{"compound": "silica", "space_group": "Pna2_1", "system": "ε_biax = -3% in the (001) plane", "method": "HSE06@PBE", "theoretical energy gap [eV]": 7.5, "observed": "unstrained SiO2 (amorphous, fused silica): band gap = 9.0 eV (298 K)"}
{"compound": "beta-sodium disulfide", "system": "ε_biax = +1% in the (0001) plane", "method": "HSE06@PBE", "theoretical energy gap [eV]": 2.3}